Computed values

| Formula | Space group | System | Theory | Result |
|---|---|---|---|---|
| TiAcO3 | Pm-3m, no. 221 | - | r2SCAN | shear elastic modulus 78 GPa; Young's modulus of elasticity 205 GPa |
| SnIn3O6 | R3, no. 146 | - | phonons alone in r2SCAN, at 300 K | electronic mean free path ℓ at T = 300 K calculated with r²SCAN 6.6 nm |
| AlAs3Te6 | Cm | gap: HSE06, wavelength: 2000, thickness: 500 | r2SCAN with independent particles and HSE06's gap, at 2000 nm | n at 2000 nm (for ħω < direct Eg) 4.87; optical birefringence at λ = 2000 nm (provided ħω is below the direct bandgap) 1.238 |
| CaGeSeO6 | P-6c2 | - | r2SCAN | bulk modulus K 129 GPa |
| BiSr2Cs2AsO6 | P21, no. 4 | - | r2SCAN | bulk modulus K 32 GPa |
| La4Nb4W5O27 | Cmmm | - | r2SCAN | net spin moment 0.0 μ_B/atom |
| VO2F | P63/m | - | r2SCAN | density ρ 2.93 g/cm³; energy above the lowest-energy combination of other phases 11 meV/atom; atomization energy per atom 5.44 eV/atom |
| Ga7AsN8 | Cm, no. 8 | carriers: electrons | HSE06 with spin-orbit coupling where it matters, at 300 K | HSE06 electron DOS mass 1.10 m0 |